Calculated properties

Q: What does DFT (PBEsol) give for lithium aluminum diselenide (LiAlSe2) [I-42d] (on the lattice of LiAlS2)?
A: The lowest optical phonon at the zone centre (negative if imaginary) is 53.12 cm⁻¹, the mean electronic relative permittivity is 5.413, the long-wavelength refractive index (mean over directions) is 2.326 and the birefringence (extraordinary less ordinary index) is 0.026.

Q: What does DFT (PBEsol) give for TaRbSCl4 [C2]?
A: The lowest optical phonon at the zone centre (negative if imaginary) is 30.93 cm⁻¹, the mean electronic relative permittivity is 3.774 and the long-wavelength refractive index (mean over directions) is 1.943.

Task: estimate the rVV10 result for GeIn2S2Te2 [R3m] (on the lattice of SnIn2S2Te2).
Answer: lowest optical phonon at the zone centre (negative if imaginary) -67.01 cm⁻¹

Q: What does r2SCAN meta-GGA give for white tin (elemental tin)?
A: The lowest optical phonon at the zone centre (negative if imaginary) is 48.01 cm⁻¹, the resistivity from phonons at 300 K (in the basal plane) is 9.380 μΩ cm, the resistivity from phonons at 300 K (along c) is 15.99 μΩ cm, the electron-phonon coupling constant λ is 0.787 and the electrons' mean free path at 300 K is 8.646 nm.
As measured, it has a resistivity of 9.9 μΩ cm (β, single crystal, in the basal plane, 298 K), a resistivity of 13.3 μΩ cm (tetragonal, along c, 298 K) and an electron–phonon coupling constant of 0.72 (tunnelling).

Task: estimate the r2SCAN meta-GGA result for Ga2Ag2LaSr [P-3m1] (+2.4% uniaxial strain along [11-20], other dimensions held).
Answer: lowest optical phonon at the zone centre (negative if imaginary) 64.79 cm⁻¹

Q: What does PET-OMat-S (machine-learned potential) give for Cu3Au-type Pt3V (+2% uniaxial strain along [111])?
A: The lowest optical phonon at the zone centre (negative if imaginary) is 95.68 cm⁻¹.

Task: estimate the DFT (PBEsol) result for tungsten dinitride (WN2) [P-6m2] (+1.2% biaxial strain in the (10-10) plane).
Answer: lowest optical phonon at the zone centre (negative if imaginary) 543.0 cm⁻¹, mean electronic relative permittivity 13.99 and long-wavelength refractive index (mean over directions) 3.740

Task: estimate the vdW-DF2 result for YNa2SbO4 [P2/m].
Answer: lowest optical phonon at the zone centre (negative if imaginary) -143.9 cm⁻¹

Task: estimate the r2SCAN meta-GGA result for Ba2PdCu [R3m].
Answer: lowest optical phonon at the zone centre (negative if imaginary) 50.90 cm⁻¹

Task: estimate the PET-MAD-S 1.6+D3(BJ) (machine-learned potential) result for Sb2S2Se [R-3m] (-0.75% biaxial strain in the (0001) plane).
Answer: lowest optical phonon at the zone centre (negative if imaginary) 56.06 cm⁻¹

Q: What does HSE06 hybrid DFT give for Sn4SiGe3 [P3m1]?
A: The lowest optical phonon at the zone centre (negative if imaginary) is 40.30 cm⁻¹.

Task: estimate the MACE-MPA-0 (machine-learned potential) result for Pd5AlGe [P4/mmm].
Answer: lowest optical phonon at the zone centre (negative if imaginary) 84.32 cm⁻¹

Task: estimate the DFT (PBEsol) result for PdAuCa2 [P4/mmm].
Answer: lowest optical phonon at the zone centre (negative if imaginary) 27.68 cm⁻¹, resistivity from phonons at 300 K (in the basal plane) 11.30 μΩ cm, resistivity from phonons at 300 K (along c) 10.04 μΩ cm, electron-phonon coupling constant λ 0.270 and electrons' mean free path at 300 K 13.56 nm

Q: What does PET-OMat-S (machine-learned potential) give for ZnRh2Ba2 [R-3m] (-2.4% biaxial strain in the (0001) plane, other dimensions held)?
A: The lowest optical phonon at the zone centre (negative if imaginary) is 30.94 cm⁻¹.

Task: estimate the DFT (PBEsol) result for CdSiF6 [Fm-3m] (at 16 GPa).
Answer: lowest optical phonon at the zone centre (negative if imaginary) -154.3 cm⁻¹, mean electronic relative permittivity 2.031, long-wavelength refractive index (mean over directions) 1.425 and birefringence (extraordinary less ordinary index) 0.000

Q: What does DFT (PBEsol) give for Rb2SeBr4 [I4/mmm] (+2% biaxial strain in the (110) plane, other dimensions held)?
A: The lowest optical phonon at the zone centre (negative if imaginary) is 27.63 cm⁻¹, the mean electronic relative permittivity is 3.324 and the long-wavelength refractive index (mean over directions) is 1.823.

Task: estimate the SevenNet-0 (machine-learned potential) result for Ca2Au2SeTeF2 [P4mm].
Answer: lowest optical phonon at the zone centre (negative if imaginary) -75.40 cm⁻¹

Q: What does MACE-MPA-0+D3(BJ) (machine-learned potential) give for chalcopyrite copper aluminum telluride (-3% biaxial strain in the (100) plane)?
A: The lowest optical phonon at the zone centre (negative if imaginary) is 48.14 cm⁻¹.

Q: What does r2SCAN meta-GGA give for Mo2Ti3Ge3C8 [P3m1]?
A: The lowest optical phonon at the zone centre (negative if imaginary) is 36.96 cm⁻¹.

Q: What does optB86b-vdW give for PbCuRh2 [Fm-3m]?
A: The lowest optical phonon at the zone centre (negative if imaginary) is 144.5 cm⁻¹.

Q: What does DFT (PBEsol) give for SrZn2PbTeSe3 [Pm]?
A: The lowest optical phonon at the zone centre (negative if imaginary) is 36.63 cm⁻¹, the mean electronic relative permittivity is 8.737 and the long-wavelength refractive index (mean over directions) is 2.956.

Q: What does r2SCAN+rVV10 give for 2H-vanadium(IV) telluride [P63/mmc]?
A: The lowest optical phonon at the zone centre (negative if imaginary) is 21.44 cm⁻¹.

Task: estimate the HSE06 hybrid DFT result for MoVGe4 [C2/m].
Answer: lowest optical phonon at the zone centre (negative if imaginary) 140.8 cm⁻¹

Q: What does GAM give for Na2SiN2 [C2/m] (on the lattice of Na2CN2)?
A: The lowest optical phonon at the zone centre (negative if imaginary) is -26.66 cm⁻¹, the mean electronic relative permittivity is 4.248 and the long-wavelength refractive index (mean over directions) is 2.061.